When As on Cu's site in Cu2O (Pn-3m) is calculated with DFT (r2SCAN) (remark: the spin is unsure), the m_loc(As), q = -1, PAW-sphere projection is 0.15 μB. When As on the O site (AsO) in ZnInGaO4 (#160) (at the 3a Wyckoff position with 1 Ga + 3 Zn neighbours, average distance 1.98 Å) is calculated with DFT (r2SCAN) (remark: this charge state isn't settled), the m_loc(As), q = 0, PAW-sphere projection is 0.31 μB. We ran DFT (r2SCAN) on As on the Mg site (AsMg) in MgO and found that its m_loc(As), q = 0, PAW-sphere projection is 0.40 μB and its m_loc(As), q = -2, PAW-sphere projection is 0.34 μB. When As on the F site (AsF) in trigonal YOF is calculated with DFT (r2SCAN), the m_loc(As), q = +1, PAW-sphere projection is 0.40 μB and the m_loc(As), q = -1, PAW-sphere projection is 0.37 μB.